crystal, symmetry, functional, formation energy per atom [eV/atom]
Ni₂K₃Cl₂F₅, No. 139, r²SCAN, -2.41